isolated slab with 5 metal-atom layers built from bulk P21/c HfO₂ in the (111) orientation, with 3 HCl taken up on each face per 49 Å² cell
functional: r²SCAN on r²SCAN+rVV10 geometries
remark: not checked against measurements; sensitive to the arrangement of H
size of the vacuum-level shift from one face to the other: 0.05 eV